## Ti2AlC (space group R-3m), neutral Al vacancy
r²SCAN results
vacancy-induced Δμ_tot: 0.00 Bohr magnetons

## La4Cu3RhO12 (space group P21/c), neutral vacancy on the Cu sublattice
r²SCAN results
vacancy-induced Δμ_tot: 0.97 Bohr magnetons

## NaBeN (space group I41/acd), neutral vacancy on the N sublattice
r²SCAN results
remark: unsure
vacancy-induced Δμ_tot: 0.00 Bohr magnetons

## CaYPS (space group Pmmn), neutral S vacancy
r²SCAN results
vacancy-induced Δμ_tot: 1.01 Bohr magnetons

## Ba2ZrNbO6 (space group P-6m2), neutral Zr vacancy
r²SCAN results
vacancy-induced Δμ_tot: 0.00 Bohr magnetons

## Li4Ag5CuCd4In10S24 (space group P1), neutral Ag vacancy
r2SCAN+rVV10 results
vacancy-induced Δμ_tot: 0.00 Bohr magnetons

## YScIr2 (space group Fm-3m), neutral vacancy on the Y sublattice
r²SCAN results
vacancy-induced Δμ_tot: 0.00 Bohr magnetons

## NaSr7Zn8O16 (space group Cm), neutral O vacancy
r²SCAN results
vacancy-induced Δμ_tot: -1.21 Bohr magnetons

## La3Ir3O11 (space group Pn-3), neutral vacancy on the O sublattice
r²SCAN results
vacancy-induced Δμ_tot: 0.77 Bohr magnetons

## MgInSbTe (space group Pca21), neutral vacancy on the Te sublattice
r2SCAN+rVV10 results
vacancy-induced Δμ_tot: 0.00 Bohr magnetons

## Ba4Sr12LaSbS16 (space group P-1), neutral S vacancy
r2SCAN+rVV10 results
vacancy-induced Δμ_tot: 0.18 Bohr magnetons

## rutile iridium oxide, neutral vacancy on the O sublattice
r²SCAN results
vacancy-induced Δμ_tot: 0.00 Bohr magnetons

## Tl4RhRu3O14 (space group Pmna), neutral O vacancy
r²SCAN results
vacancy-induced Δμ_tot: 0.01 Bohr magnetons

## CdI (space group P-3m1), neutral vacancy on the Cd sublattice
r2SCAN+rVV10 results
vacancy-induced Δμ_tot: 0.00 Bohr magnetons

## CaFe4(AsO4)2(SO4)4 (space group Fddd), neutral vacancy on the O sublattice
r2SCAN+rVV10 results
vacancy-induced Δμ_tot: 0.00 Bohr magnetons

## Cu2WTe4 (space group P-42c), neutral vacancy on the Cu sublattice
r2SCAN+rVV10 results
vacancy-induced Δμ_tot: 0.00 Bohr magnetons